DFT results

orthorhombic Bi3SbSe6 (Pmc21, no. 26); r2SCAN+rVV10; energy of exfoliation: 25.8 meV Å⁻²; exfoliation energy per unit area without the van der Waals term: 11.3 meV Å⁻²
rhombohedral CaSb2Te4 (R-3m, no. 166); r2SCAN+rVV10; energy of exfoliation: 18.9 meV Å⁻²
AlIrTe4 (P2/m); r2SCAN+D4; energy of exfoliation: 33.4 meV Å⁻²; exfoliation energy per unit area without the van der Waals term: 18.8 meV Å⁻²
monoclinic HAsO3 (metaarsenic acid) (C2/c, no. 15); rev-vdW-DF2; energy of exfoliation: 47.4 meV Å⁻²